{"formula": "Σ17(530) grain boundary in Cu with S in hole 1, in a 2-fold cell", "xc": "PET-MAD (a learned potential)", "segregation energy per defect [eV]": -0.57, "boundary energy [J/m²]": 0.784, "excess volume [Å]": 0.456}
{"formula": "Σ5(210) grain boundary in Cu with O in hole 1 and S for its roomy atom and S for its tight atom", "xc": "PET-MAD (a learned potential)", "segregation energy per defect [eV]": -0.453, "boundary energy [J/m²]": -0.553, "excess volume [Å]": 3.14}
{"formula": "Na hopping along Si²⁺-O-Si⁴⁺ at a Si(001)/SiO2 interface, model A (across 3: Si-O-Si 126°)", "xc": "PET-MAD (a learned potential)", "formation energy relative to the atom in crystalline Si [eV]": -3.59, "migration barrier [eV]": 2.10}
{"formula": "model 2 of the Σ17(410) Mo grain boundary", "xc": "LDA (CP2K, on a learned potential's structure)", "specific resistance [fΩ m²]": 0.8177}
{"formula": "nitrogen diffusion via O-Si⁴⁺-O around site 13 (Si-O-Si bond angles of 120° and 151°) in amorphous SiO₂ in the presence of an O vacancy", "xc": "PET-MAD (a learned potential)", "energy change in the hop [eV]": -0.707, "migration barrier [eV]": 1.49}
{"formula": "oxygen adsorbed on Ni(111) strained by +4%", "xc": "the mean of r2SCAN and BEEF-vdW", "O adsorption energy at 1/4 ML [eV]": -2.55, "change in work function at 1/4 ML [eV]": 0.84, "energy of swapping the top two layers under oxygen [eV/atom]": 0.00}
{"formula": "Ru (10-12) GB + 2 O (interstitial, sites 1 and 3)", "xc": "PET-MAD (a learned potential)", "segregation energy per defect [eV]": -1.52, "excess volume [Å]": 1.18}
{"formula": "Ga-doped a-Ti₀.₅₀Si₀.₅₀/Si contact (sample 14, dopant on Si site 4 in plane 4, with 4 Si neighbors)", "xc": "a tunnelling model on r2SCAN (VASP, relaxed)", "log10 of the contact resistivity in Ω cm²": -9.26}
{"formula": "P-doped a-Ti₀.₆₂(Si,Ge)0.38/Si₀.₅Ge₀.₅ interface (sample 1, dopant on Si site 3 in layer 1, coordination 2 Ti + 1 Ge + 2 Si)", "xc": "a tunnelling model on r2SCAN (VASP, relaxed, force limit: 0.01)", "log10 of the contact resistivity in Ω cm²": -9.18}
{"formula": "silicon atom hop along the Si⁰–C–O path, with Si³⁺ replaced by carbon, in model D of the Si(110)–SiO₂ interface (entry 7, Si–Si length 2.23 Å and Si–O–Si bond angle 127°)", "xc": "PET-MAD (a learned potential)", "formation energy relative to the atom in crystalline Si [eV]": 1.22, "energy change in the hop [eV]": 0.0781}
{"formula": "a-Ti₀.₅₀Si₀.₅₀/Si contact sample #8 with Si-site P in the film (site #13, neighbors 6 × Ti, 1 × Si)", "xc": "a tunnelling model on HSE06 + SOC", "log10 of the contact resistivity in Ω cm²": -9.01}
{"formula": "substitutional Sn on Si site 1 (1 Ti and 4 Si neighbors) in layer 1 of the a-Ti₀.₅₀Si₀.₅₀/Si interface (sample 23)", "xc": "PET-MAD (a learned potential, unrelaxed)", "segregation energy from the bulk [eV]": -0.0496}
{"formula": "the insertion of AlF into H3Sn-SbH2", "xc": "ωB97M-V (PySCF, def2-TZVPD)", "insertion barrier [kJ/mol]": 95.32, "reaction energy [kJ/mol]": -67.28}
{"formula": "Ga for Si in plane 2 (site 1, with 4 Si as neighbours) at a contact of amorphous Ti0.50(Si,Ge)0.50 on Si0.5Ge0.5, sample 3", "xc": "a tunnelling model on r2SCAN (VASP, relaxed)", "log10 of the contact resistivity in Ω cm²": -9.14}
{"formula": "oxygen on Ag(111) at +5% strain", "xc": "BEEF-vdW (Quantum ESPRESSO)", "O adsorption energy at 1/4 ML [eV]": -0.348, "change in work function at 1/4 ML [eV]": 0.97}
{"formula": "adsorbed oxygen on a single-layer Pd skin on Ir(111) (slab strained by -2%)", "xc": "the mean of r2SCAN and BEEF-vdW", "O adsorption energy at 1/4 ML [eV]": -0.949, "O adsorption energy from 1/4 to 1/2 ML [eV]": -0.152, "O adsorption energy from 1/2 to 1 ML [eV]": 1.16, "change in work function at 1/4 ML [eV]": 0.85, "upright O vibration at 1/4 ML [cm⁻¹]": 467, "energy of swapping the top two layers under oxygen [eV/atom]": -0.018}
{"formula": "the reaction of HF with F2(H3SiO)Si-OCF3", "xc": "B3LYP-D4 (Psi4, basis: jun-cc-pV(Q+d)Z)", "barrier [eV]": 1.123, "reaction energy [eV]": -0.401}
{"formula": "Ru (10-11) GB with C and S co-segregated to interstice 2 and the compressed substitutional site respectively", "xc": "PET-MAD (a learned potential)", "segregation energy per defect [eV]": 0.0813, "boundary energy [J/m²]": 0.596, "excess volume [Å]": 1.19}
{"formula": "S migration along O–Si⁴⁺–O at the Si(001)/SiO₂ interface (model A, site 29, Si–O–Si angles 148° and 165°)", "xc": "PET-MAD (a learned potential)", "formation energy relative to the atom in crystalline Si [eV]": 1.21, "migration barrier [eV]": 1.91}
{"formula": "insertion reaction of BF with the H₃Si–OH σ bond", "xc": "MP2 (PySCF)", "binding energy of the complex [kJ/mol]": 3.85, "insertion barrier [kJ/mol]": 30.65, "reaction energy [kJ/mol]": -240.30}
{"formula": "amorphous Ti₀.₅₀(Si,Ge)0.50 contact to Si₀.₅Ge₀.₅ with Ge replaced by As at film site 1 (neighbouring atoms 3 Ti, 1 Ge and 1 Si, sample 16)", "xc": "PET-MAD (a learned potential, unrelaxed)", "segregation energy from the bulk [eV]": -0.883}
{"formula": "Ge hopping along O-Ge(for Si⁴⁺)-O at a Si(110)/SiO2 interface, model D (around 28: Si-O-Si 158° and 135°) at +4.5% strain", "xc": "PET-MAD (a learned potential)", "formation energy relative to the atom in crystalline Si [eV]": 2.51, "energy change in the hop [eV]": -0.979}
{"formula": "Σ3 twist (110) molybdenum grain boundary with S substituting for Mo at the site of small atomic volume", "xc": "r2SCAN (our DFT code, relaxing)", "segregation energy per defect [eV]": -0.949, "excess volume [Å]": 0.693, "specific resistance [fΩ m²]": 0.9912}
{"formula": "substitutional Se on Ge site 3 of plane 5, with 1 Ge and 3 Si nearest neighbors, in sample 4 of an amorphous Ti₀.₅₀(Si,Ge)0.50 contact to Si₀.₅Ge₀.₅", "xc": "DFT-r2SCAN", "volume added by the dopant [Å³]": 11.5, "energy left once the dopant is taken out [eV]": -0.00053, "volume change left once the dopant is taken out, in size [Å³]": 0.99}